- Sr-deficient perovskite SrTiO3 with 1 Sr-site vacancy and 1 Sr-site Ti per 4 f.u., stress-free P1 cell, most stable ordering found, pseudocubic frame with a ≤ b ≤ c: r2SCAN+rVV10 (remark: this method missed its lab check; omits the quantum motion that keeps real SrTiO3 non-polar) soft-mode frequency along a 319 cm-1, soft-mode frequency along b 298 cm-1, soft-mode frequency along c 354 cm-1, soft-mode share of the ionic permittivity along a 0.21, soft-mode share of the ionic permittivity along b 0.28, soft-mode share of the ionic permittivity along c 0.11
- gaseous ZrCpMe2⁻, singlet, anion of: (cyclopentadienyl)dimethylzirconium: PBE0-D3(BJ)//ωB97X-D3(BJ) (remark: a ground state's spin is unsure) electronic energy of the triplet relative to the singlet -0.14 eV
- amorphous mixed oxide of indium, gallium and zinc in the atomic proportions 4:2:3, In atom (bonded to 5 O; 3.75 Å from the defect) at an O vacancy (charge 0; the missing O was bonded to 2 In and 2 Ga; nearest metals Ga at 1.5 Å, Ga at 1.9 Å, In at 2.4 Å, In at 2.5 Å and Zn at 3.5 Å): DFT (r2SCAN) (remark: such values missed their lab check, which had only other elements; a learned potential made the glass; it may ionize in a larger cell) quadrupole coupling C_Q of ¹¹⁵In -163 MHz, field-gradient asymmetry η 0.59
- amorphous In-Ga oxide (In:Ga = 3:1), Ga atom (with a share of the trapped electrons; neighbours O at 1.87, 2.00, 2.04 and 2.08 Å; nearest metal In at 2.64 Å; 1.99 Å from the defect) at an O vacancy (charge 0; the missing O was bonded to 1 In and 2 Ga; nearest metals Ga at 2.0 Å, In at 2.0 Å, Ga at 2.7 Å, Ga at 3.2 Å and In at 3.5 Å): r2SCAN ΔSCF (remark: not checked against measurements; a learned potential made the glass) core-level Ga 2p binding-energy shift (relative to its element's mean in the defect-free film) -0.32 eV